Ge1 Pb2 Se4 [Ama2, No. 40] | PBEsol | average volume per atom: 27 Å³ per atom
beta-NaFeO2-type cadmium germanium nitride (010), 6.9 Å thin film | HSE06 | conduction band minimum below the vacuum level: 4.1 eV
Cu4 Ni4 Sr3 [I-42m, No. 121], Y atom occupying a Sr lattice site, 1 of 9 replaced | r²SCAN | unit cell dimension a: 7.331 Å | c-axis lattice parameter: 7.406 Å | average nearest-neighbor distance at the 8-coordinate dopant site: 2.964 Å | change in average atomic volume: -1.261 %
CoNi3Al4 [Pmmm], Au substituting for Co, 1 in 4 | r²SCAN | unit cell dimension a: 2.878 Å | b-axis lattice constant: 4.082 Å | c-axis lattice parameter: 8.166 Å | average nearest-neighbor distance at the 8-coordinate dopant site: 2.599 Å | change in average atomic volume: 3.135 %
Au1 Cs3 Ge4 (100) [Pmmn, No. 59], 10.7 Å thin film | HISS | calculated minimum direct band gap: 0.628 eV
Ge1 La1 Mg2 Sn1 (100) [I4mm, No. 107], 11.0 Å thin film | HSE06 | calculated bandgap energy: 0.0 eV
B4 In1 P1 Sb4 [I-4, No. 82], neutral Sb self-interstitial, simulation box of 30 atoms | N12 | calculated energy gap between occupied and unoccupied states: 0.000 eV
Bi2 Pd1 Y6 [P31m, No. 157] | r²SCAN | DOS within ~0.4 eV of EF: 1.134 states/eV per atom
Zn4S3Te [Cm] | Stillinger-Weber (force field) | average volume per atom: 22 Å³ per atom
Al1 Co2 Ir1 (110) [P4/mmm, No. 123], 3.7 Å thin film | r²SCAN | electron work function: 4.6 eV
Al1 V7 [R-3m, No. 166], Tl atom occupying an Al lattice site, 1 of 4 replaced | HSE06 | DOS within ~0.4 eV of EF: 0.784 states/eV per atom
I4 In2 Sr1 [C2/m, No. 12] | r²SCAN+D4 | calculated bandgap energy: 2.6 eV
Cd5ZnSe5Te [P1], As substituting for Se (site 2 of 5), 1 in 10 | LAK | calculated max. energy gap near EF: 1.158 eV | calculated energy gap between occupied and unoccupied states: 0.000 eV
Pd1 Pt1 S6 Si2 [Cm, No. 8] | r²SCAN+rVV10 | formation enthalpy: -0.7 eV/atom
Ga4BP4Sb [R3m], (11-20) surface, 7.6 Å film | GAM | calculated minimum direct band gap: 0.683 eV
ThCr2Si2-type HoFe2Si2 (100), 3.9 Å thin film | PBEsol | E_surf: 2.2 J m⁻²